Calculated properties

At the r²SCAN on HSE06 geometries level, a selenium substitutional on nitrogen in wurtzite AlN (P63mc) (charge 0, spin 1/2, about Cs symmetry, nucleus: Al with 3 N at 1.88 to 1.89 Å, 1 Se at 2.36 Å and 2 Al at 2.62 to 2.64 Å, with the most spin) (remark: rough, as it's sensitive to the k-mesh) shows an e²qQ/h of ²⁷Al of 3.46 MHz.
At the r²SCAN+rVV10 level, a Zn monomer on Mo(211) (remark: the slab's magnetism may be an artefact) shows an exchange-reaction energy with a surface atom of 0.811 eV.
According to ωB97M-V//r²SCAN+rVV10, the etch step *OH + *OH → *O + H2O(g) (H2O forming from OH and a neighbouring OH; once the site has reacted with 2 HBr) on clean NiO(100) (1.38 nm² cell) (remark: not checked against measurements; includes a rearrangement after desorption; no Hubbard U; other bonds change too) has a desorption energy (E_des) of the gas-phase product of -0.20 eV.
According to HSE06, (V_N + H) near the interface of polar-oriented Al0.25Ga0.75N with overlying SiO2 (1.3 Å into the Al0.25Ga0.75N from interface 1, the metal face, (0001), of Al0.25Ga0.75N against SiO2) (remark: one site in one model; shallow levels aren't counted; the passivant doesn't stay bonded at the defect; includes a wider rearrangement of the stack; the defect moves or rebonds away from this site; its depth differs with its charge) has an equilibrium trap charge state with the Fermi level at E_v of Al0.25Ga0.75N of 4 e and a stable charge state at the CBM of Al0.25Ga0.75N of -1 e.
At the TASK level, O vacancy near the amorphous SiO2/amorphous InGaZnO4 interface (0.8 Å into the amorphous InGaZnO4 from interface 1) (remark: one site in one model; the glass itself may hold the carrier; includes a wider rearrangement of the stack; an unsure charge correction; a lower structure may be missing; the same calculation in HSE06 missed its lab check) shows a Fermi level above the amorphous InGaZnO4 VBM at which charge states +2 and 0 have equal formation energy of 2.25 eV.
According to r2SCAN, an O vacancy near the interface of nitrided SiO2 on the polar faces of 4H-SiC (2.3 Å into the amorphous SiO2 from interface 1, the Si face, (0001), of 4H-SiC against nitrided SiO2, total charge +1, reaction: Si-H-Si → Si-Si + H on a nearby anion) (remark: one path at one site in one model; a higher saddle may be missing; the products have a lower arrangement; not checked against measurements) has a reverse activation energy of 1.27 eV.
At the HSE06 on r²SCAN geometries level, an O atom (bonded to 1 In and 2 Ga at 1.81 to 2.17 Å) in amorphous InGaZnO_x (In/Ga/Zn molar ratio 2/3/1) (defect-free, quenched sample 5) (remark: such values missed their lab check; a learned potential made the glass) shows a ¹⁷O C_Q of 6.12 MHz.
According to r²SCAN+rVV10, the reaction Ti(OiPr)2* + iPrOH(g) → Ti(OiPr)3* + H* (on O) at a top Ti atom (originally bonded to 5 O) on adsorbate-free rutile-type TiO2(110) (1.15 nm² cell) (remark: not checked against measurements; a state may be metastable; sensitive to the slab's thickness) has a ΔE_uptake of the ligand of -1.37 eV.
According to r²SCAN+rVV10, the etch step *InF + HF(g) → *InF-F + H (on 1 O) (HF splitting its H-F bond; once the site has reacted with 1 HF) on In2O3(111) (bixbyite, Ia-3, clean surface) (1.78 nm² cell) (remark: not checked against measurements; no saddle was found; the barrier from the intact adsorbed state is unknown) has an E_a from the start of the path of 0.00 eV.
According to RPBE + transition-state theory with a kT/h prefactor, an interfacial Si dangling bond with two Si and one O neighbours at SiO2 on Si0.75Ge0.25(001) coherently strained to Si (0.7 Å into the Si0.75Ge0.25 from interface 2, total charge 0, reaction: Si• + H2O → Si-OH + H) (remark: one path at one site in one model; the bonds that change differ from those named; the released atom ends up bonded, not free; only one step of a longer route, starting from an intermediate; not checked against measurements) has a zero-point-corrected log10 of the reverse reaction rate in s⁻¹ at 125 °C of 2.8 and a zero-point-corrected log10 of the reverse reaction rate in s⁻¹ at 400 °C of 7.2.
According to LAK on r²SCAN geometries, an In atom (bonded to 5 O; to 6 O without the defect; 2.51 Å from the defect) at an O vacancy (charge +2; the missing O was bonded to 4 In and 1 Zn; nearest metals Zn at 2.3 Å, In at 2.4 Å, In at 2.4 Å, In at 2.5 Å and In at 2.8 Å) in amorphous In-Zn oxide (In:Zn = 2:1) (remark: such values missed their lab check, which had only other elements; a learned potential made the glass; includes a lasting rearrangement of the glass) has a ¹¹⁵In nuclear quadrupole coupling constant (C_Q) of -294 MHz.
At the PBEsol level, cubic GaSb (F-43m) (in tension along [111], other stresses relaxed) (remark: past the first instability in r2SCAN) shows a true axial stress σ_t under 15% tensile strain of 9.62 GPa, a true axial stress σ_t under 17.5% tensile strain of 9.87 GPa and a true axial stress σ_t under 20% tensile strain of 9.59 GPa.
At the rev-vdW-DF2 level, the band of the bend of CH bonded to two C and Ru (mixed with the C-C stretch of CH bonded to two C and Ru; the 4th highest in wavenumber of 6 such; 2 modes per cell) at the reacting site after the step RuCp2 → Ru(C5H5)* + C5H5* on bare Cu(111) surface (0.9 nm² cell) (remark: not checked against measurements; the product may have lower forms) shows an infrared intensity per cell for polarization perpendicular to the surface of 0.5 km/mol.
At the RPBE ΔSCF on r²SCAN+rVV10 geometries level, a C atom (in C9H15Pt; bonded to H, 2 C and Pt; one of 3 alike) of the adsorbed product of the step Pt(MeCp)Me3 → C9H15Pt* + H* (Pt(MeCp)Me3 dissociates at a C-H bond of the ring's methyl) on Pt(111) surface with a 1/4 ML (2×2) oxygen overlayer in fcc hollow sites (coverage 0.94 per nm²) (remark: its lab check passed, but had no case like this; the program warned about the relaxation's electronic state; the product may have lower forms) shows a C 1s BE (vs. E_F, one-point calibration to experiment) of 284.28 eV.
At the r²SCAN+rVV10 level, wurtzite ZnO co-doped with Na (25% of cation sites) and Al (25% of cation sites) (stress-free, one quasi-random Zn24Na12Al12O48 cell) (remark: this method missed its lab check) shows an in-plane optical dielectric constant (perpendicular to c) of 3.43 and a high-frequency dielectric constant parallel to the c axis of 3.48.
According to CCSD(T)//ωB97X-D3(BJ), the gas-phase ion-pair formation e⁻ + Pt(CO)2(NCMe) → Pt(CO)2⁻ + MeCN⁺ + e⁻ (NCMe: acetonitrile) (remark: not checked against measurements) has a minimum energy thermochemically required for the reaction at 0 K of 11.62 eV.